First-principles data

At the r²SCAN+rVV10 level, RbRhIrSb₂ (rubidium rhodium iridium antimonide) (space group I4̄m2) shows an energy of formation of -0.44 eV per atom.
According to DFT (r2SCAN), the Sc-Co-Cu-Sn compound Sc₂CoCuSn₂ (space group P3m1) has an energy of formation of -0.50 eV per atom.
According to r²SCAN+U, CdFeSnO₄ (cadmium iron tin oxide) (space group Imma) has an energy of formation of -1.66 eV per atom.
At the r²SCAN+rVV10 level, BaSrS2 (space group P4/mmm) shows an energy of formation of -2.43 eV per atom.
At the DFT (r2SCAN) level, YScIn2O6 (space group R3) shows an energy of formation of -2.80 eV per atom.
According to DFT (r2SCAN), the Zr-Co-Ru compound Zr₂Co₃Ru (space group R3̄m) has an energy of formation of -0.28 eV per atom.
At the DFT (r2SCAN) level, cubic Laves phase EuRh₂ shows an energy of formation of -0.50 eV per atom.
At the r²SCAN+rVV10 level, C₁₅H₁₂ClNO₂ (space group C2) shows an energy of formation of -0.14 eV per atom.
According to r²SCAN+rVV10, BaAl₂As₂ (barium aluminum arsenide) (space group P2₁/c) has an energy of formation of -0.87 eV per atom.
At the r²SCAN+rVV10 level, CaZn₃Sb₃ (calcium zinc antimonide) (space group P6₃/m) shows an energy of formation of -0.27 eV per atom.
At the DFT (r2SCAN) level, the La-Mg-Rh-Pt compound La₂Mg₄RhPt (space group Amm2) shows an energy of formation of -0.62 eV per atom.
According to DFT (r2SCAN), Y₄Ga₂S (yttrium gallium sulfide) (space group C2/m) has an energy of formation of -1.09 eV per atom.
According to r²SCAN+U, NaO₅PPu (space group C2/c) has an energy of formation of -2.89 eV per atom.
According to DFT (r2SCAN), BaPd5As2 (space group Immm) has an energy of formation of -0.61 eV per atom.
According to DFT (r2SCAN), Li₅PuO₆ (lithium plutonium oxide) (space group C2/m) has an energy of formation of -2.36 eV per atom.
At the r²SCAN+U level, Ca₃Mn(SO₄)₂(OH)₆·3H₂O (space group P6₃/mmc) shows an energy of formation of -1.80 eV per atom.
According to r²SCAN+rVV10, RbLiPu2Se4 (space group Cmcm) has an energy of formation of -1.78 eV per atom.
According to DFT (r2SCAN), BaBeH4 (space group P42/nmc) has an energy of formation of -0.52 eV per atom.
According to r²SCAN+U, K2PbCu(NO2)6 (space group Fmmm) has an energy of formation of -0.72 eV per atom.
According to DFT (r2SCAN), Ag5Ga4Sn (space group C2/m) has an energy of formation of 0.09 eV per atom.
At the DFT (r2SCAN) level, LaScF6 (space group Fm-3m) shows an energy of formation of -4.28 eV per atom.
At the DFT (r2SCAN) level, the V-Cr-Al compound V₂CrAl (space group P4/mmm) shows an energy of formation of -0.13 eV per atom.
At the r²SCAN+rVV10 level, C₉H₃FMn₂O₆ (space group C2/c) shows an energy of formation of -0.91 eV per atom.
According to r²SCAN+rVV10, LaIrSb₂ (lanthanum iridium antimonide) (space group Cmmm) has an energy of formation of -0.84 eV per atom.
At the DFT (r2SCAN) level, the Sr-Zr-Pt-Zn compound SrZrPt₂Zn₂ (space group P3̄m1) shows an energy of formation of -0.80 eV per atom.
At the DFT (r2SCAN) level, Mg₂CoGe (magnesium cobalt germanide) (space group P6₃/mmc) shows an energy of formation of -0.12 eV per atom.
At the DFT (r2SCAN) level, the Sr-Ca-Al-Sn compound SrCa₄Al₅Sn (space group P6̄m2) shows an energy of formation of -0.41 eV per atom.
At the DFT (r2SCAN) level, Zr₉Mo₄Si (zirconium molybdenum silicide) (space group P6₃/mmc) shows an energy of formation of -0.19 eV per atom.
According to DFT (r2SCAN), Zr₃TiSb₄ (zirconium titanium antimonide) (space group R3) has an energy of formation of -0.72 eV per atom.
At the r²SCAN+rVV10 level, AgVTe₄ (silver vanadium telluride) (space group C2/m) shows an energy of formation of -0.21 eV per atom.
According to DFT (r2SCAN), N₂S₃U₂Y (space group I4/mmm) has an energy of formation of -2.00 eV per atom.
At the r²SCAN+rVV10 level, Cs5OBr2 (space group C2) shows an energy of formation of -1.41 eV per atom.